Simulation summary

crystal; case; method; remark; result
polar orthorhombic (Pca21) Hf0.5Zr0.5O2 with La on 6.25% of the cation sites, compensating vacancies on 1.56% of the O sites and uncompensated vacancies on 1.56% of the O sites; stress-free, one quasi-random Hf15Zr15La2O62 cell, single domain, axis 1 the long one and 3 along the polarization as counted from fluorite; r2SCAN; not checked against measurements; "piezoelectric coefficient d33 -2.3 pm/V; piezoelectric coefficient d31 -3.6 pm/V; piezoelectric coefficient d32 -2.9 pm/V; piezoelectric coefficient d15 -4.4 pm/V; piezoelectric coefficient d24 6.7 pm/V; d33,f (clamped film, along c) -4.29 pm/V"
Y–Ti co-doped polar o-phase ZrO2 (Pca2_1) with Y on 6.25% and Ti on 3.12% of cation sites, compensated by vacancies on 1.56% of O sites; zero stress, single Zr29Y2TiO63 SQS, single domain, axis 1 ∥ long axis, axis 3 ∥ P (fluorite reference); r2SCAN; "not checked against measurements; uncertain, as one strain is very soft; functionals disagree widely"; piezoelectric coefficient d33 -1.8 pm/V
wurtzite ZnO with Be on 33.3% of the cation sites; stress-free, one quasi-random Zn32Be16O48 cell, single domain; r²SCAN+rVV10; this method missed its lab check; "piezoelectric coefficient d33 7.3 pm/V; piezoelectric coefficient d31 -3.7 pm/V; piezoelectric coefficient d15 -7.0 pm/V; d33,f (clamped film, along c) 4.01 pm/V"
wurtzite AlN with 8.33% B and 8.33% Y on the cation sublattice; zero stress, single Al40B4Y4N48 SQS, monodomain state; LDA; the same calculation in r2SCAN+rVV10 missed its lab check; "piezoelectric coefficient d33 8.2 pm/V; piezoelectric coefficient d31 -3.4 pm/V; piezoelectric coefficient d15 -4.4 pm/V; d33,f (clamped film, along c) 5.55 pm/V"